Simulation summary

With PBE+D3(BJ), we obtain for Mg2SiGeO6 (Cm) (remark: doubtful: it includes the strain energy of another functional's geometry) an energy of mixing ΔE$_{mix}$ (reference states: MgGeO$_3$ and MgSiO$_3$, both in space group C2/m) of 12.25 meV/atom.